| crystal | space group | system | theory | result |
|---|---|---|---|---|
| monoclinic NaMg4AlP4 | #12 | gap: HSE06, wavelength: 589, thickness: 500 | r2SCAN | calculated Kane energy at the minimum direct band gap 0.07 eV |
| monoclinic NaPb2BiTe4 | #10 | - | r2SCAN, of the electrons alone, at long wavelengths | linear birefringence 0.452; refr. index 5.002 |
| trigonal Sr2HgN | #164 | - | r2SCAN+rVV10 | solar absorption efficiency of a flat surface 56 %; −ε′/ε″ (1550 nm) 1.15; R at 1550 nm 55 %; visible light transmission (VLT) at 10 nm film thickness 43 %; polarised reflectance contrast ΔR at 1550 nm 70 points; ω_p,mid/ω_p,max (principal values) 1 |
| orthorhombic NaSrSb | #62 | - | HSE06+D3 | calculated minimum direct energy gap 1.62 eV; density ρ 4.35 g/cm³; formation energy with respect to competing phases 8 meV per atom |